Computed values

Mn2Ni4CuSb in I4/mmm was studied in r²SCAN, where its crystal density equals 8.61 g/cm³, its E_coh per atom equals 4.06 eV/atom and its density of states at the Fermi energy equals 0.592 per eV per atom. Within r²SCAN, RaPtO3 in No. 62 is found to have a crystal density of 9.54 g/cm³, a formation energy with respect to competing phases of -104 meV per atom and an E_coh per atom of 4.82 eV/atom. Within r2SCAN+U, CaVSiO5 in No. 9 is found to have a crystal density of 3.66 g/cm³ and a formation energy with respect to competing phases of -16 meV per atom. Hf2Fe in No. 227 was studied in r²SCAN, where its crystal density equals 12.52 g/cm³, its formation energy with respect to competing phases equals 81 meV per atom and its density of states at the Fermi energy equals 0.63 per eV per atom.